Calculated properties

Task: estimate the r2SCAN+rVV10 result for TaW(311) (Fd-3m, No. 227) (film 3.9 angstroms in thickness).
Answer: work function 3.86 eV

Q: What does DD-RSH-CAM give for Pb substituting for Ca in CaWO4 (I41/a) (12.5% Pb)?
A: The calculated widest gap near the Fermi level is 6.513 eV and the calculated gap between filled and empty levels is 6.513 eV.

Task: estimate the DFT-PBEsol result for Ba_La (8-fold site) in La4IrO7 (C2/m, No. 12) (substituted fraction x = 1/12) (remark: doubtful: two programs disagree under PBEsol).
Answer: substitution energy 2.77 eV

Q: What does MS-B86bl give for neutral V_Sn (site 3 of 3) in ordered Sn0.5Ge0.5 (P21, No. 4) (24-atom host supercell, Sn-rich regime) (remark: doubtful: it includes the strain energy of another functional's geometry)?
A: The formation energy is 1.49 eV.

Task: estimate the DFT-PBEsol result for Zr2MoN3(100) (C2/m, No. 12) (film 17.1 angstroms in thickness).
Answer: density of states within about 0.2 eV of the Fermi level 0.347 states/eV per atom

Task: estimate the EV93 result for Cd3Hg2STe4(11-20) (R3m, No. 160) (film 4.5 angstroms in thickness).
Answer: ionization potential 4.99 eV

Q: What does HSEsol give for S_N in Sr3MnN3 (P63/m, No. 176) (substituted fraction x = 1/12)?
A: The net spin moment of the cell is 9 μB and the largest spin moment on one atom is 1.970 μB.

Q: What does DFT-r2SCAN give for the (11-20) surface of PtFeO2 (R-3m) (6.9 Å film)?
A: The spin polarisation near the Fermi level is 18.81 % and the largest spin moment on one atom is 3.934 μB.

Q: What does MS-B86bl give for neutral H_i in Mg6Y2Zr (P6/mmm, No. 191) (supercell of 27 atoms)?
A: The density of states within about 0.4 eV of the Fermi level is 0.759 states/eV per atom.

Task: estimate the r2SCAN+D3(BJ)-ATM result for the (0001) surface of Sc3Zr (P63/mmc) (10.1 Å film).
Answer: work function 3.72 eV

Task: estimate the DFT-r2SCAN result for Fe2CoNi(11-20) (R3m, No. 160) (film 4.9 angstroms in thickness) (remark: doubtful: the cells may differ in a second way, such as a distortion that only some of them made, so their differences needn't come from the stated change).
Answer: density of states within about 0.2 eV of the Fermi level 0.669 states/eV per atom and spin polarisation near the Fermi level -51.95 %

Q: What does SevenNet-l3i5 (machine-learned potential) give for Y8FeSb3Te2Se2 (C2/m)?
A: The volume is 28.2 Å³ per atom.

Q: What does OFR2 give for Mo3VS6Se2 (Cm, No. 8)?
A: The density of states within about 0.4 eV of the Fermi level is 0.339 states/eV per atom.

Task: estimate the SevenNet-0 (machine-learned potential) result for TiTaNbMo6 (Fmm2, No. 42).
Answer: volume 16.5 Å³ per atom

Q: What does DFT-HSE06 give for the (100) surface of HfGe2 (Cmcm) (7.6 Å film)?
A: The work function is 4.68 eV.

Q: What does GAM give for HgGeSb2(110) (I-42d, No. 122) (film 9.0 angstroms in thickness)?
A: The ionization potential is 4.46 eV.

Q: What does DFT-PBEsol give for neutral V_Sr in Sr3Nb4O12 (Im-3, No. 204) (supercell of 38 atoms)?
A: The density of states within about 0.4 eV of the Fermi level is 0.148 states/eV per atom.

Q: What does DFT-PBEsol give for Mg substituting for Zn in TiAuZnGa (Pmmm) (1 in 8)?
A: The density of states within about 0.4 eV of the Fermi level is 0.599 states/eV per atom.

Q: What does PET-OMat-S (machine-learned potential) give for Ni_Au in LaAu2ZnGa (I-4m2, No. 119) (substituted fraction x = 1/10) (remark: doubtful: it relaxed to a cell whose proportions differ from the given one's by over 8%)?
A: The substitution energy is 0.50 eV.

Task: estimate the DFT (LDA) result for the (110) surface of LaYAgAl (F-43m) (10.4 Å film).
Answer: density of states within about 0.2 eV of the Fermi level 1.043 states/eV per atom

Q: What does HSEsol give for ordered W0.5Mo0.5Ru3 (P-3m1, No. 164)?
A: The calculated band gap is 0.00 eV.

Q: What does rVV10 give for neutral H_i in beryllium selenide (P4/nmm, No. 129) (64-atom host supercell, Se-rich regime)?
A: The formation energy is 2.34 eV.

Q: What does DFT-PBEsol give for neutral V_B in PtPdAgB (R3m, No. 160) (supercell of 28 atoms)?
A: The density of states within about 0.4 eV of the Fermi level is 0.308 states/eV per atom.

Task: estimate the vdW-DF-cx result for Cd_Ag (next to 12 Ag) in NiAg7 (Fm-3m, No. 225) (substituted fraction x = 1/28).
Answer: density of states within about 0.4 eV of the Fermi level 0.383 states/eV per atom